Simulation summary

| crystal | symmetry | theory | total magnetic moment per atom [μB/atom] |
|---|---|---|---|
| LaYB₄C₄ | P4/m, No. 83 | r2SCAN | 0.0 |